{"compound": "amorphous InZnO_x (In/Zn = 1/2)", "system": "O atom (bonded to 4 Zn; 3.46 Å from the defect) at an O vacancy with one H 2.4 Å away (charge -1; as H on metal; the missing O was bonded to 2 In and 2 Zn; the metals nearest to the vacant site are In at 1.8 Å, Zn at 2.2 Å, In at 2.4 Å, Zn at 2.4 Å and Zn at 3.5 Å)", "method": "r²SCAN", "remark": "not checked against measurements; a learned potential made the glass; it may ionize in a larger cell; metals trap two of the electrons, and in HSE06 such forms are almost never as stable as charge +1; without the cell's charged background, about 0.2 eV higher per unit of positive charge; with the core hole its sign may differ", "O 1s XPS binding energy shift (initial-state approximation) referenced to the mean of all O sites in the defect-free film [eV]": 0.24, "initial-state ΔBE(O 1s) vs. the same atom without the defect [eV]": -0.10}
{"compound": "amorphous Ga-Zn oxide (Ga:Zn = 1:1)", "system": "O atom (bonded to 2 Ga and 1 Zn; 2.67 Å from the defect) at an O vacancy holding two H (charge 0; as two H on metals; the missing O was bonded to 2 Ga and 1 Zn; nearest metals Ga at 1.7 Å, Ga at 2.9 Å, Ga at 3.1 Å, Zn at 3.6 Å and Ga at 3.7 Å)", "method": "r²SCAN", "remark": "not checked against measurements; a learned potential made the glass; includes a lasting rearrangement of the glass; with the core hole its sign may differ", "O 1s XPS binding energy shift (initial-state approximation) referenced to the mean of all O sites in the defect-free film [eV]": -0.28, "initial-state ΔBE(O 1s) vs. the same atom without the defect [eV]": -0.39}
{"compound": "amorphous oxide with a metal composition of In:Ga:Zn = 1:4:1", "system": "O atom (bonded to 2 Ga and 2 Zn; to 1 Ga and 2 Zn without the defect; 3.89 Å from the defect) at an O vacancy (charge +2; the missing O was bonded to 1 In, 1 Ga and 1 Zn; nearest metals Ga at 2.0 Å, Zn at 2.3 Å, In at 2.8 Å, Ga at 3.1 Å and Zn at 3.1 Å)", "method": "r²SCAN", "remark": "not checked against measurements; a learned potential made the glass; includes a lasting rearrangement of the glass; without the cell's charged background, about 0.2 eV higher per unit of positive charge; with the core hole its sign may differ", "O 1s XPS binding energy shift (initial-state approximation) referenced to the mean of all O sites in the defect-free film [eV]": -0.17, "initial-state ΔBE(O 1s) vs. the same atom without the defect [eV]": 0.20}
{"compound": "amorphous oxide with a metal composition of In:Ga:Zn = 2:1:2", "system": "O atom (bonded to 2 In, 1 Ga and 1 Zn; 2.69 Å from the defect) at interstitial H (charge -1; as a hydroxyl; nearest metals In at 2.7 Å, Zn at 2.7 Å, Zn at 2.7 Å, Ga at 2.9 Å and Zn at 3.0 Å)", "method": "r²SCAN", "remark": "not checked against measurements; a learned potential made the glass; metals trap two of the electrons, and in HSE06 such forms are almost never as stable as charge +1; includes a lasting rearrangement of the glass; without the cell's charged background, about 0.2 eV higher per unit of positive charge; with the core hole its sign may differ", "O 1s XPS binding energy shift (initial-state approximation) referenced to the mean of all O sites in the defect-free film [eV]": 0.56, "initial-state ΔBE(O 1s) vs. the same atom without the defect [eV]": 0.08}
{"compound": "amorphous oxide with a metal composition of In:Ga:Zn = 1:3:6", "system": "O atom (bonded to 1 In and 3 Zn; 2.99 Å from the defect) at an O vacancy with one H 4.2 Å away (charge -1; as H on metal; the missing O was bonded to 1 Ga and 3 Zn; the metals nearest to the vacant site are Zn at 1.4 Å, Zn at 1.4 Å, Zn at 1.6 Å, Zn at 3.4 Å and Zn at 3.4 Å)", "method": "r²SCAN", "remark": "not checked against measurements; a learned potential made the glass; metals trap two of the electrons, and in HSE06 such forms are almost never as stable as charge +1; without the cell's charged background, about 0.2 eV higher per unit of positive charge; with the core hole its sign may differ", "O 1s XPS binding energy shift (initial-state approximation) referenced to the mean of all O sites in the defect-free film [eV]": -0.26, "initial-state ΔBE(O 1s) vs. the same atom without the defect [eV]": -0.46}
{"compound": "amorphous InGaO_x (In/Ga = 1/2)", "system": "O atom (bonded to 3 Ga; 3.79 Å from the defect) at interstitial H (charge -1; as H on metal; nearest metals Ga at 1.8 Å, In at 2.0 Å, In at 2.1 Å, Ga at 3.0 Å and Ga at 3.6 Å)", "method": "r²SCAN", "remark": "not checked against measurements; a learned potential made the glass; usually not the lowest form at this charge; without the cell's charged background, about 0.2 eV higher per unit of positive charge; with the core hole its sign may differ", "O 1s XPS binding energy shift (initial-state approximation) referenced to the mean of all O sites in the defect-free film [eV]": 0.31, "initial-state ΔBE(O 1s) vs. the same atom without the defect [eV]": 0.07}
{"compound": "amorphous GaZnO_x (Ga/Zn = 5/1)", "system": "O atom (bonded to 2 Ga and 1 Zn; 3.49 Å from the defect) at an O vacancy (charge 0; the missing O was bonded to 3 Ga; nearest metals Ga at 1.5 Å, Ga at 1.6 Å, Ga at 2.3 Å, Ga at 3.4 Å and Ga at 3.4 Å)", "method": "r²SCAN", "remark": "not checked against measurements; a learned potential made the glass; with the core hole its sign may differ", "O 1s XPS binding energy shift (initial-state approximation) referenced to the mean of all O sites in the defect-free film [eV]": -0.07, "initial-state ΔBE(O 1s) vs. the same atom without the defect [eV]": 0.10}
{"compound": "amorphous In-Ga oxide (In:Ga = 2:1)", "system": "O atom (bonded to 2 In and 1 Ga; 3.67 Å from the defect) at interstitial H (charge +1; as a hydroxyl; nearest metals In at 2.6 Å, Ga at 2.6 Å, In at 2.7 Å, In at 2.8 Å and In at 3.5 Å)", "method": "r²SCAN", "remark": "not checked against measurements; a learned potential made the glass; without the cell's charged background, about 0.2 eV higher per unit of positive charge; with the core hole its sign may differ", "O 1s XPS binding energy shift (initial-state approximation) referenced to the mean of all O sites in the defect-free film [eV]": -0.27, "initial-state ΔBE(O 1s) vs. the same atom without the defect [eV]": -0.01}
{"compound": "amorphous oxide with a metal composition of In:Ga:Zn = 4:2:3", "system": "O atom (bonded to 3 In and 1 Zn; 3.06 Å from the defect) at an O vacancy (charge +2; the missing O was bonded to 2 In, 1 Ga and 1 Zn; nearest metals In at 2.1 Å, Zn at 2.3 Å, Ga at 2.5 Å, In at 2.7 Å and In at 3.4 Å)", "method": "r²SCAN", "remark": "not checked against measurements; a learned potential made the glass; without the cell's charged background, about 0.2 eV higher per unit of positive charge; with the core hole its sign may differ", "O 1s XPS binding energy shift (initial-state approximation) referenced to the mean of all O sites in the defect-free film [eV]": 0.47, "initial-state ΔBE(O 1s) vs. the same atom without the defect [eV]": -0.04}
{"compound": "amorphous InZnO_x (In/Zn = 5/1)", "system": "O atom (bonded to 4 In; 3.52 Å from the defect) at interstitial H (charge -1; as a hydroxyl; nearest metals Zn at 2.4 Å, In at 2.6 Å, In at 2.6 Å, In at 2.7 Å and In at 2.9 Å)", "method": "r²SCAN", "remark": "not checked against measurements; a learned potential made the glass; metals trap two of the electrons, and in HSE06 such forms are almost never as stable as charge +1; includes a lasting rearrangement of the glass; without the cell's charged background, about 0.2 eV higher per unit of positive charge; with the core hole its sign may differ", "O 1s XPS binding energy shift (initial-state approximation) referenced to the mean of all O sites in the defect-free film [eV]": -0.21, "initial-state ΔBE(O 1s) vs. the same atom without the defect [eV]": -0.06}
{"compound": "amorphous oxide with a metal composition of In:Ga:Zn = 2:3:1", "system": "O atom (bonded to 1 In and 2 Ga; 2.71 Å from the defect) at an O vacancy with one H 3.0 Å away (charge -1; as H on metal; the missing O was bonded to 2 Ga and 1 Zn; the metals nearest to the vacant site are Zn at 1.8 Å, In at 2.0 Å, In at 2.5 Å, Ga at 3.3 Å and Ga at 3.5 Å)", "method": "r²SCAN", "remark": "not checked against measurements; a learned potential made the glass; metals trap two of the electrons, and in HSE06 such forms are almost never as stable as charge +1; includes a lasting rearrangement of the glass; without the cell's charged background, about 0.2 eV higher per unit of positive charge; with the core hole its sign may differ", "O 1s XPS binding energy shift (initial-state approximation) referenced to the mean of all O sites in the defect-free film [eV]": -0.11, "initial-state ΔBE(O 1s) vs. the same atom without the defect [eV]": 0.42}
{"compound": "amorphous In-Zn oxide (In:Zn = 1:5)", "system": "O atom (bonded to 2 In and 2 Zn; 2.73 Å from the defect) at an O vacancy (charge +2; the missing O was bonded to 1 In and 3 Zn; nearest metals Zn at 2.2 Å, In at 2.3 Å, Zn at 2.3 Å, Zn at 2.5 Å and Zn at 3.3 Å)", "method": "r²SCAN", "remark": "not checked against measurements; a learned potential made the glass; without the cell's charged background, about 0.2 eV higher per unit of positive charge; with the core hole its sign may differ", "O 1s XPS binding energy shift (initial-state approximation) referenced to the mean of all O sites in the defect-free film [eV]": 0.46, "initial-state ΔBE(O 1s) vs. the same atom without the defect [eV]": 0.31}
{"compound": "amorphous GaZnO_x (Ga/Zn = 1/5)", "system": "O atom (bonded to 4 Zn; 2.70 Å from the defect) at interstitial H (charge -1; as H on metal; nearest metals Zn at 1.8 Å, Zn at 1.8 Å, Zn at 2.6 Å, Zn at 2.8 Å and Zn at 2.8 Å)", "method": "r²SCAN", "remark": "not checked against measurements; a learned potential made the glass; usually not the lowest form at this charge; without the cell's charged background, about 0.2 eV higher per unit of positive charge; with the core hole its sign may differ", "O 1s XPS binding energy shift (initial-state approximation) referenced to the mean of all O sites in the defect-free film [eV]": -0.32, "initial-state ΔBE(O 1s) vs. the same atom without the defect [eV]": -0.16}
{"compound": "amorphous oxide with a metal composition of In:Ga:Zn = 2:1:3", "system": "O atom (neighbours Zn at 1.89 Å (which has 3 O), Zn at 1.89 Å (4 O), In at 2.00 Å (5 O); 2.52 Å from the defect) at an O vacancy holding one H (charge -1; as H on metal; the missing O was bonded to 2 In and 2 Zn; nearest metals Zn at 1.7 Å, In at 1.8 Å, Zn at 2.0 Å, In at 2.4 Å and In at 3.5 Å)", "method": "r²SCAN", "remark": "not checked against measurements; a learned potential made the glass; it may ionize in a larger cell; metals trap two of the electrons, and in HSE06 such forms are almost never as stable as charge +1; without the cell's charged background, about 0.2 eV higher per unit of positive charge; with the core hole its sign may differ", "O 1s XPS binding energy shift (initial-state approximation) referenced to the mean of all O sites in the defect-free film [eV]": -0.61, "initial-state ΔBE(O 1s) vs. the same atom without the defect [eV]": -0.55}
{"compound": "low-density amorphous InGaZnO4 (5.53 g/cm³)", "system": "O atom (bonded to 1 In, 1 Ga and 2 Zn; 2.70 Å from the defect) at an O vacancy holding one H (charge -1; as H on metal; the missing O was bonded to 3 In and 1 Zn; nearest metals Zn at 2.1 Å, In at 2.3 Å, In at 2.5 Å, In at 2.5 Å and In at 2.8 Å)", "method": "r²SCAN", "remark": "not checked against measurements; a learned potential made the glass; it may ionize in a larger cell; metals trap two of the electrons, and in HSE06 such forms are almost never as stable as charge +1; without the cell's charged background, about 0.2 eV higher per unit of positive charge; with the core hole its sign may differ", "O 1s XPS binding energy shift (initial-state approximation) referenced to the mean of all O sites in the defect-free film [eV]": 0.35, "initial-state ΔBE(O 1s) vs. the same atom without the defect [eV]": -0.23}
{"compound": "amorphous oxide with a metal composition of In:Ga:Zn = 5:1:6", "system": "O atom (bonded to 1 Ga and 3 Zn; 2.76 Å from the defect) at an O vacancy holding two H (charge 0; as one H on metal and a hydroxyl; the missing O was bonded to 2 In and 1 Ga; nearest metals Ga at 1.9 Å, In at 2.3 Å, In at 2.5 Å, Zn at 3.2 Å and Zn at 3.8 Å)", "method": "r²SCAN", "remark": "not checked against measurements; a learned potential made the glass; it may ionize in a larger cell; with the core hole its sign may differ", "O 1s XPS binding energy shift (initial-state approximation) referenced to the mean of all O sites in the defect-free film [eV]": 0.75, "initial-state ΔBE(O 1s) vs. the same atom without the defect [eV]": 0.00}